Computed values

Compound & Space group & Theory & Remark & Highest zone-center phonon [cm-1] \\
\hline
AlAsGa2P2 & I-4m2, #119 & GGA-PBEsol & without LO-TO splitting & 431 \\